Computed values

Cr2BaTe4 (#2); DFT (r2SCAN); E_f -0.91 eV/atom